Simulation summary

* bixbyite In2O3 (Ia-3), Co on In's site, on the In site with 6 O neighbours at a mean 2.18 Å, net spin 1 μB at charge +1 and 2 μB at charge 0, in a metastable form at charge 0: HISS (remark: a lower electronic state was found; such values missed their lab check) classical (Franck-Condon) emission energy for radiative electron capture at charge +1 1.14 eV, Franck-Condon photoionization energy for electron release from charge 0 3.28 eV